When YbTe (Fm-3m) is calculated with r2SCAN+rVV10, the net moment is 0.0 μB/atom.

When Ti4Ta2PbC4Sb3 (P-3m1) is calculated with GGA-PBEsol, the net moment is 0.0 μB/atom.

When Mo3AlB8 (P6/mmm) is calculated with r²SCAN, the net moment is 0.0 μB/atom.

When La31IrO48 (R-3) is calculated with HSE, the net moment is 0.0 μB/atom.

When MgZn5O6 (C2) is calculated with HSE, the net moment is 0.0 μB/atom.

When Fe2AlB4 (Immm) is calculated with r²SCAN, the net moment is 0.0 μB/atom.

We ran r²SCAN on TaRh6In5 (Cmmm) and found that its net moment is 0.0 μB/atom.

We ran r²SCAN on elpasolite Cs2NaScF6 (Fm-3m) and found that its net moment is 0.0 μB/atom.

When Sc3Hf2In3 (P63/mcm) is calculated with r²SCAN (remark: the magnetic order is undecided), the net moment is 0.0 μB/atom.

When Sr2CaNi4 (R-3m) is calculated with r2SCAN+rVV10, the net moment is 0.0 μB/atom.

We ran r²SCAN on NaAc2SbO6 (P21/c) and found that its net moment is 0.0 μB/atom.

We ran r²SCAN on PbTa7O19 (P-6c2) and found that its net moment is 0.0 μB/atom.

We ran r²SCAN on CaAgGe (Pnma) and found that its net moment is 0.0 μB/atom.

When Ta2SbO6F3 (I222) is calculated with GGA-PBEsol, the net moment is 0.0 μB/atom.

When Ca2AgCd3As4 (P-6m2) is calculated with r²SCAN, the net moment is 0.0 μB/atom.

We ran r²SCAN on Hf4CN2 (C2/m) and found that its net moment is 0.0 μB/atom.

When Cd3Zn(SH)SeS2Cl (P21/m) is calculated with HSE06+D3, the net moment is 0.0 μB/atom.

We ran r²SCAN on Mn4NiBiTe (Ima2) and found that its net moment is 2.4 μB/atom.

We ran r2SCAN+rVV10 on Pr2TeSe2 (I-42d) (remark: 4f moments left out) and found that its net moment is 0.0 μB/atom.

We ran r²SCAN on orthorhombic GeS and found that its net moment is 0.0 μB/atom.

When Na2Ca2(SO4)3 (I213) is calculated with GGA-PBEsol, the net moment is 0.0 μB/atom.

We ran r2SCAN+rVV10 on Heusler Fe2VGa and found that its net moment is 0.0 μB/atom.

We ran r²SCAN on KTi4SiO2Te2 (P4/mmm) and found that its net moment is 0.0 μB/atom.

When LuCuZn2O4 (P-3m1) is calculated with r²SCAN, the net moment is 0.0 μB/atom.